Simulation summary

formula; space group; case; method; remark; result
MgCl₂(10-14) slab; -; ligand transfer Cl* + HI → I* + HCl, which hands I to a top Mg atom (originally bonded to 5 Cl), 1.56 nm² cell; HSE06-D3(BJ)//r²SCAN+rVV10; "not checked against measurements; includes a rearrangement after desorption"; product desorption energy -0.24 eV
gaseous Ni(OH)(acac); -; name: (acetylacetonato)(hydroxo)nickel; binary-encounter-Bethe (BEB) theory on G0W0 levels//ωB97X-D3(BJ); not checked against measurements; "Maxwell-averaged electron ionisation rate coefficient ⟨σv⟩ at T_e = 2 eV 4.2e-16 m³/s; Maxwell-averaged electron ionisation rate coefficient ⟨σv⟩ at T_e = 3 eV 3.4e-15 m³/s; Maxwell-averaged electron ionisation rate coefficient ⟨σv⟩ at T_e = 5 eV 2.3e-14 m³/s; Maxwell-averaged electron ionisation rate coefficient ⟨σv⟩ at T_e = 10 eV 1.2e-13 m³/s"
α-cristobalite SiO₂(101) with 4.9 Q3 silanols (single Si-OH) per nm²; -; "reaction O-Sb(OEt)2* + H2S → O-Sb(OEt)(SH)* + EtOH (co-reactant's ligand exchange; following O-H* + Sb(OEt)3 → O-Sb(OEt)2* + EtOH; the grafted Sb is bonded to one O of the surface), 1.63 nm² cell"; HSE06-D3(BJ)//r²SCAN+rVV10; not checked against measurements; "ΔE_ads before reaction (negative if bound) -0.47 eV; reaction energy from separated reactants to separated products -0.07 eV; product-complex energy relative to the separated reactants (products adsorbed, not yet desorbed) -0.11 eV; desorption energy of the gaseous product 0.05 eV"
adsorbate-free monoclinic HfO₂(001) surface; -; ordered monolayer of the phosphonic acid C6H2F5O3P (R-PO(OH)2 → RPO3H* + H*, R = pentafluorophenyl, H* on a surface anion); optB88-vdW on rev-vdW-DF2 geometries; "this kind of calculation missed its lab check; at one density or more, protons moved, so the layer isn't quite the equation's product; at one density or more, includes a rearrangement of the surface; at one density or more, the reference surface relaxed to a lower form"; grafting density giving the lowest per-molecule energy (of 1.9, 2.53 and 3.79) 1.90 molecules/nm²
cubic InP; F-43m; C_P–P_In center, charge +1, C3v symmetry, local vibrational mode: the highest of 8 found about its light atoms, mainly a stretch of P-C; r2SCAN; further local modes may be missing; Δω_harm (¹²C→¹³C at defect C) -20.6 cm-1
non-crystalline Na₂Si₂O₅; -; reaction Na-O + H2 → Na-H + H-O of one molecule with one Na-O bond, at one 2.41 Å bond picked for a low transition state, with the attacked Na bonded to 4 O, and the leaving O to 1 Si and 4 Na at angles of 76°, 89°, 112° and 137° to the bond; r²SCAN+rVV10; a learned potential made the glass; zero-point energy correction to the pre-reaction complex energy (relative to the free gas and the empty glass) 0.14 eV
β-Ga2O3; C2/m; Li on Ga's site next to S on O's site, charge +2, on the Ga site with 6 O at 1.94 to 2.07 Å and the O site with 4 Ga at 1.87 to 2.07 Å, atom: Li with 4 O at 1.78 to 2.12 Å, 1 S at 2.30 Å and 2 Ga at 2.58 Å, part of the defect; PBEsol ΔSCF on r²SCAN geometries; such values missed their lab check, which had only other elements; ΔE_B(Li 1s) relative to Li_Ga (q = -2) 1.40 eV
Ge (Fd-3m) with V on 0.781% of the Ge sites (3.4×10²⁰ cm⁻³); -; periodic array of neutral dopants, at the undoped r2SCAN lattice, no spin-orbit coupling, conduction band edge taken at L; TASK on r²SCAN geometries; not checked against measurements; "ΔE on doping (lowest sublevel of the split CB edge, majority spin) 0.026 eV; spectral weight of the lowest CBM-derived majority-spin level 72 %; shift ΔE of the second-lowest CBM-derived majority-spin level upon doping 0.117 eV; spectral weight of the second-lowest level into which the conduction band edge splits, majority spin 17 %"
a-InGaZnO (In:Ga:Zn = 3:1:2); -; "Zn atom (bonded to 4 O; 3.42 Å from the defect) at an O vacancy (charge +2; the missing O was bonded to 2 In, 1 Ga and 1 Zn; nearest metals In at 1.9 Å, Ga at 2.0 Å, In at 2.6 Å, In at 2.9 Å and Zn at 3.2 Å)"; r2SCAN; "such values missed their lab check; a learned potential made the glass; includes a lasting rearrangement of the glass; the sign means little, as η is near 1"; "electric quadrupole interaction constant C_Q(⁶⁷Zn) 5.2 MHz; electric-field-gradient (EFG) asymmetry η 0.91"
diamond cubic Si; Fd-3m; Ge_Si–Zn_Si center, net spin 1 μB at charge -1 and 0 μB at charge -2; HISS; -; "ΔQ in the one-dimensional configuration coordinate diagram (-1/-2) 1.66 amu^½ Å; ΔR_max between charge states -1 and -2 0.12 Å"
zinc-blende GaP; F-43m; O on P's site next to S on P's site, charge +1, spin 1/2, about Cs symmetry, nucleus: P with 4 Ga at 2.35 to 2.37 Å, 2.37 Å from the atom with the most spin, mean of 2 alike; HSE06; "this charge is never the stable one; the isotropic part lacks core polarization"; "³¹P Fermi contact hyperfine constant 130 MHz; dipolar ³¹P hyperfine coupling T (A∥ = A_iso + 2T) 25.9 MHz"
free-standing fluorite-type CeO₂ (Fm-3m) nanosheet with (100) faces and 6 cation layers; -; with 1 × (O replaced by 2 Cl) on each face per 29 Å² cell; r²SCAN+rVV10; not checked against measurements; "surface stress f along the 5.43 Å cell axis (f > 0 for tension) -2.97 N/m; tension-positive surface stress at right angles to the cell's 5.43 Å side -2.98 N/m; shear surface stress along the 5.43 Å cell edge (absolute value) 0.15 N/m"